DFT results

We ran PBEsol on an α-In2Se3-type monolayer of Ga2S3 (at +2% biaxial strain, in a form with sixfold metals and the middle anion moved along a lattice vector, on the polar form's lattice) (remark: not checked against measurements) and found that its energy relative to the polar form is 94.22 meV per 5-atom cell.

We ran PBEsol on α-In2Se3-like monolayer In2S3 (at +1% biaxial strain, in a form with sixfold metals and the middle anion centred (AbCaB), on the polar form's lattice) (remark: not checked against measurements) and found that its energy relative to the polar form is 55.75 meV per 5-atom cell.